Computed values

Q: What does r2SCAN+U shifted to the HSE06 gap give for trigonal NiTiAsO₆ (P3̄1c)?
A: The refractive index at 589 nm is 1.53.

Q: What does DFT (r2SCAN) give for the Mössbauer signal from 193Ir nuclei in hexagonal Zr₁₀Ir₃Pt₃ (P6̄2m)?
A: The quadrupole splitting (Ir) is 0.32 mm/s, the field gradient Vzz (Ir) is 2.07 ×10²¹ V/m² and the field gradient's asymmetry (Ir) is 0.19.

Q: What does DFT (r2SCAN) give for tetragonal Li₂Ta₂Ir₂GaAl (P4̄m2)?
A: The field gradient Vzz (Ir) is -3.48 ×10²¹ V/m², the field gradient's asymmetry (Ir) is 0.95, the quadrupole coupling size (Ir) is 68.6 MHz and the highest NQR line (Ir) is 39.1 MHz.

Q: What does r2SCAN with HSE06 band edges give for an Al atom occupying a Si lattice site in tetragonal NaLi₃SiO₄ (I4₁/a) (in the growth that favours it most) (remark: further charges may be stable)?
A: The formation energy with Fermi level at valence band top (charge 0) is 0.81 eV.